c-TiS2, holes; r2SCAN+SOC (remark: The undoped crystal's own electrons and holes change the coefficient by 10 μV/K or more up to 10¹⁹ per cm³ at 300 K, up to 10²⁰ at 600 K and up to 10²⁰ at 900 K, and the second set's often at heavier doping and lower temperature too. Those values, of which some even have their sign reversed, hang on the gap, and on giving electrons and holes the same relaxation time. r2SCAN usually makes a gap too narrow. HSE06 gives these bands a gap of 0.23 eV); highest power factor over relaxation time (300 K): 11 ×10¹⁰ W/(m K² s); highest power factor over relaxation time (600 K): 34 ×10¹⁰ W/(m K² s); highest power factor over relaxation time (900 K): 57 ×10¹⁰ W/(m K² s)